DFT results

* amorphous gallium zinc oxide with an atomic Ga:Zn ratio of 5:1, Ga atom (bonded to 4 O; 3.85 Å from the defect) at an O vacancy holding two H (charge +2; as one H on metal and a hydroxyl; the missing O was bonded to 2 Ga and 1 Zn; nearest metals Ga at 1.8 Å, Ga at 2.1 Å, Zn at 2.5 Å, Ga at 2.9 Å and Ga at 3.1 Å): LAK on r2SCAN geometries (remark: such values missed their lab check; a learned potential made the glass) ⁷¹Ga C_Q 32.5 MHz
* amorphous indium gallium oxide with an atomic In:Ga ratio of 1:5, Ga atom (bonded to 5 O at 1.88 to 2.00 Å) (the lower in coupling of 2 such), quenched structure 4, no defects: HSE06 on r2SCAN geometries (remark: such values missed their lab check; a learned potential made the glass) ⁷¹Ga C_Q -24.7 MHz
* amorphous In-Ga-Zn oxide (In:Ga:Zn = 1:2:1), Ga atom (bonded to 4 O; 2.70 Å from the defect) at an O vacancy holding one H (charge +1; as H on metal; the missing O was bonded to 2 Ga and 1 Zn; nearest metals Ga at 1.6 Å, Zn at 2.6 Å, Ga at 2.7 Å, Ga at 2.9 Å and Ga at 3.1 Å): LAK on r2SCAN geometries (remark: such values missed their lab check; a learned potential made the glass) ⁷¹Ga C_Q 28.2 MHz
* am-Ga2O3, Ga atom (bonded to 4 O; 3.66 Å from the defect) at an O vacancy (charge +2; the missing O was bonded to 2 Ga; nearest metals Ga at 2.5 Å, Ga at 2.9 Å, Ga at 3.2 Å, Ga at 3.4 Å and Ga at 3.6 Å): HSE06 on r2SCAN geometries (remark: such values missed their lab check; a learned potential made the glass; includes a lasting rearrangement of the glass) ⁷¹Ga C_Q 15.3 MHz
* amorphous indium gallium zinc oxide with an atomic ratio of In:Ga:Zn = 3:2:1, Ga atom (bonded to 4 O at 1.81 to 1.87 Å) (the lower in coupling of 2 such), quenched structure 5, no defects: HSE06 on r2SCAN geometries (remark: such values missed their lab check; a learned potential made the glass) ⁷¹Ga C_Q 6.8 MHz
* amorphous gallium zinc oxide with an atomic Ga:Zn ratio of 1:5, Ga atom (with a share of the trapped electrons; neighbours O at 1.93, 1.96 and 2.03 Å; nearest metal Zn at 2.43 Å; 2.77 Å from the defect) at interstitial H (charge -1; as a hydroxyl; nearest metals Zn at 2.4 Å, Zn at 2.6 Å, Zn at 2.7 Å, Zn at 2.7 Å and Zn at 2.7 Å): DFT-r2SCAN (remark: such values missed their lab check; a learned potential made the glass; metals trap two of the electrons, and in HSE06 such forms are almost never as stable as charge +1; includes a lasting rearrangement of the glass) ⁷¹Ga C_Q -28.6 MHz, asymmetry η_Q of the quadrupole coupling tensor 0.66
* amorphous indium gallium zinc oxide with an atomic ratio of In:Ga:Zn = 2:1:3, Ga atom (bonded to 4 O; 3.62 Å from the defect) at interstitial H (charge +1; as a hydroxyl; nearest metals In at 2.5 Å, In at 2.7 Å, In at 2.8 Å, Zn at 2.9 Å and Zn at 3.1 Å): HSE06 on r2SCAN geometries (remark: such values missed their lab check; a learned potential made the glass) ⁷¹Ga C_Q 12.9 MHz
* amorphous indium gallium zinc oxide with an atomic ratio of In:Ga:Zn = 1:3:6, Ga atom (bonded to 4 O; 2.67 Å from the defect) at interstitial H (charge -1; as H on metal; nearest metals Zn at 1.6 Å, In at 2.2 Å, Zn at 2.6 Å, Ga at 2.7 Å and Ga at 3.1 Å): LAK on r2SCAN geometries (remark: such values missed their lab check; a learned potential made the glass; usually not the lowest form at this charge; includes a lasting rearrangement of the glass) ⁷¹Ga C_Q -13.6 MHz